DFT results

Q: What does r2SCAN give for interfacial Ag at coincident Cu(001)/TiN(001) (ground-state solute site, one solute per 0.83 nm² of interface, lattice-matched at 13:9 surface cells with a 33.7° twist, TiN strained by 1.5% and 1.5%) (remark: an idealized interface, with no sites tried inside the TiN)?
A: The nearest Cu neighbour distance from the Ag solute is 2.57 angstrom, the Bader charge of the Ag solute is -0.08 e and the volume of the Voronoi polyhedron around the Ag solute is 14.2 Å^3.